DFT results

Ca interstitial in hydrogenated amorphous silicon carbonitride (a-SiCN:H, 39 at.% H), q = +1, average of the lowest-energy sites of the cells by r2SCAN meta-GGA (remark: this method missed its lab check; the glass is a bond-switching model; charge or spin leaves the guest in some cells) -> distance from Ca to its nearest atom 2.32 Å
added Ca atom in a-AlN, q = +2, average of the lowest-energy sites of the cells by r2SCAN meta-GGA (remark: this method missed its lab check; a learned potential made the glass) -> distance from Ca to its nearest atom 2.34 Å